When Al2B2P3Sb (space group R3m) is calculated with LDA, the me* is 0.36 mₑ.

When CaLaCd (space group I4mm) is calculated with PBEsol, the C13 is 28.92 GPa, the C33 is 44.84 GPa, the C44 is 25.56 GPa, the ν (Hill average) is 0.270, the aggregate compressional wave velocity VP is 3.193 km/s and the transverse sound velocity vt of the polycrystalline aggregate is 1.793 km/s.

We ran r²SCAN on Y6WO12 (space group R-3) (+2% uniaxial strain along [0001], other dimensions held) (remark: doubtful) and found that its me* is 5.90 mₑ.

When VWZn (space group P3m1) ((11-20) biaxial strain, ε = -2%) is calculated with SevenNet-0 (machine-learned potential), the atomic volume is 14.4 Å^3/atom.

We ran PBEsol on Au2In4Sn (space group I4mm) (-3.6% [001] uniaxial strain) and found that its atomic volume is 22.6 Å^3/atom.

When BeCd4Se5 (space group I-4) is calculated with r²SCAN, the heat of formation is -0.77 eV atom⁻¹.

We ran HSE06 on YScN2 (space group R-3m) and found that its theoretical E_gap is 0.97 eV.

When Lu4FeZn3 (space group P4/mmm) is calculated with PBEsol, the min. optical phonon freq. at Γ (imag. as negative) is 48.53 cm^-1.

When Ag3CuRu2 (space group Amm2) ((001) biaxial strain, ε = -0.75%) is calculated with CHGNet 0.3.0 (machine-learned potential), the elastic strain energy is 1.108 meV per atom and the avg. in-plane stress (+ = tension) is -1.474 GPa.

We ran PET-OMat-S (machine-learned potential) on Ta5AgIn4 (space group P4/mmm) (remark: without LO-TO splitting) and found that its highest-frequency Γ mode without LO–TO splitting is 174 cm^-1.

We ran r²SCAN on LaIr2GaSi (space group I4mm) and found that its D_calc is 11.30 g/cm^3, its mean nearest-neighbour distance is 2.576 Å, its lattice parameter along the a axis is 4.201 Å, its unit cell dimension c is 10.34 Å and its mean bond length between the Ga site and its 5 nearest neighbours is 2.545 Å.

When CdGeTeO6 (space group P-31m) is calculated with PBEsol, the density of states within about 0.4 eV of the Fermi energy is 0.560 states/eV per atom and the energy relative to the P312 ordering is 196.0 meV per atom.